First-principles data

With r2SCAN meta-GGA, we obtain for ZnMoN2 (zinc molybdenum nitride) (P63mc, No. 186) an E_form of -0.42 eV/atom.
Calculations on LaAgRuO4 (lanthanum silver ruthenium oxide) (P4/mmm, No. 123) with r2SCAN meta-GGA yield an average volume per atom of 14.9 Å³ per atom.
Calculations on Gd2VO5 (gadolinium vanadium oxide) (Pnma, No. 62) with r2SCAN+U yield an average volume per atom of 13.8 Å³ per atom.
Calculations on Y3MoN5 (yttrium molybdenum nitride) (P21/m, No. 11) with r2SCAN meta-GGA yield a net spin moment of 0.00 Bohr magnetons per atom.
Calculations on LiPbMnTa2S5 (P3m1, No. 156) with r2SCAN meta-GGA yield a net spin moment of 0.00 Bohr magnetons per atom.
Calculations on ScPS4 (C2/c, No. 15) with r2SCAN+rVV10 yield a D_calc of 2.40 g/cm^3, an energy relative to competing phases of 19 meV/atom and a cohesion energy of 4.42 eV/atom.
With r2SCAN meta-GGA, we obtain for SrFeAlGe2 (strontium iron aluminum germanide) (P3m1, No. 156) a net spin moment of 0.00 Bohr magnetons per atom.
Calculations on Mn2InCrS6 (manganese indium chromium sulfide) (C2/m, No. 12) with r2SCAN+rVV10 yield a net spin moment of 0.00 Bohr magnetons per atom.
With r2SCAN+rVV10, we obtain for SnNbF6 (tin niobium fluoride) (C2/m, No. 12) an average volume per atom of 13.6 Å³ per atom.
With r2SCAN meta-GGA, we obtain for CoMnGaCrN4 (Pmn21, No. 31) an average volume per atom of 10.8 Å³ per atom.
With r2SCAN meta-GGA, we obtain for CdBe2O3 (cadmium beryllium oxide) (C2/c, No. 15) a D_calc of 5.41 g/cm^3, an energy relative to competing phases of 42 meV/atom and a cohesion energy of 5.23 eV/atom.
Calculations on Ga4VO8 (gallium vanadium oxide) (C2/m, No. 12) with r2SCAN+U yield a D_calc of 5.31 g/cm^3 and an energy relative to competing phases of 0 meV/atom.